First-principles data

crystal  symmetry  case  method  remark  ΔE for the lowest-energy site swap of two unlike atoms [eV]
Mo₇Bi₈Se₁₄S₁₂  P3  elements: metals  r2SCAN+rVV10  -  7.14
WSi₂P₂  P6₃/mmc  elements: metals  r2SCAN  -  5.34
lithium iron nitride (Li₃FeN₂)  Ibam  -  r2SCAN  -  1.15
NiLu  Pnma  elements: metals  r2SCAN  another defect is cheaper  4.25
ZrRhSb  Pnma  elements: metals  r2SCAN  -  3.68
Ga₅Mn₂  P4/mbm  elements: metals  r2SCAN  -  1.65
BiMgCs  Pnma  -  r2SCAN+rVV10  -  1.76
IrSiTe  Pbca  elements: metals  r2SCAN  -  1.60